First-principles data

With DFT (LDA), we obtain for Tl3InTe2 in No. 8 (remark: doubtful: it includes the strain energy of another functional's geometry) an energy of mixing from In2Te and Tl2Te in the P63/mmc structure of 2.039 meV/atom.